We ran r²SCAN on YIr3 (space group Pm-3m) and found that its formation energy is -0.43 eV per atom.